When HfSnO4 [Cmmm] (+1.6% biaxial strain in the (010) plane) is calculated with PET-OMat-S (machine-learned potential), the atomic volume is 13.0 A^3/atom.
We ran PET-OMat-S (machine-learned potential) on HfMo₂N₃ [C2/m, no. 12] (+1.6% uniaxial strain along [010]) and found that its atomic volume is 10.8 A^3/atom.
We ran PET-OMAD-S (machine-learned potential) on Ir₂GaPb [P6̄m2, no. 187] and found that its lowest Γ-point phonon frequency excluding acoustic modes (imaginary reported as negative) is 102.1 1/cm.
When RuCoAl₂ [Fm3̄m, no. 225] is calculated with r2SCAN (remark: doubtful), the N(E) within ~0.2 eV of EF is 0.384 states/eV per atom.
When InB₂AlP₄ [Amm2, no. 38] (+1% uniaxial strain along [001]) is calculated with PBEsol (remark: doubtful: the gap is so narrow that the bands may be inverted), the orientationally averaged effective hole mass (harmonic average) is 0.264 m0.
We ran PET-OMAD-S (machine-learned potential) on LaSnAlTiO₆ [F4̄3m, no. 216] (-3.6% uniaxial strain along [001], other dimensions held) and found that its strain energy per atom is 15.73 meV/atom and its applied uniaxial stress (σ > 0 for tension) is -12.93 GPa.
When scandium tantalate [Cmc2₁, no. 36] (+3% uniaxial strain along [010]) is calculated with SevenNet-0 (machine-learned potential), the strain energy per atom is 3.368 meV/atom and the applied uniaxial stress (σ > 0 for tension) is 2.638 GPa.
We ran PBE on sodium bromide [Pm3̄m, no. 221] and found that its second-order elastic constant C11 is 61.67 GPa, its second-order elastic constant C12 is 0.79 GPa and its second-order elastic constant C44 is -2.97 GPa.
We ran PBE0 on cesium hexafluoromanganate(IV) [Fm3̄m, no. 225] (on the lattice of Rb2MnF6) and found that its highest spin magnetic moment among all atomic sites is 2.861 μB.
We ran PBE on cubic ScPb₂TaO₆ [Fm3̄m, no. 225] (remark: doubtful) and found that its orientationally averaged effective hole mass (harmonic average) is 0.763 m0.
We ran r2SCAN on ScZr₂V [Pmm2, no. 25] and found that its N(E) within ~0.2 eV of EF is 0.855 states/eV per atom, its average electron speed at the Fermi level is 2.849 10⁵ m/s, its spin polarization P close to the Fermi level is -26.73 % and its highest spin magnetic moment among all atomic sites is 2.366 μB.
When Y2C2N4O [C2/c] (+0.5% biaxial strain in the (001) plane) is calculated with PBE, the maximum first-shell C–neighbour separation r_max is 1.240 angstrom and the perpendicular strain ε⊥ along the (001) normal is -0.350 %.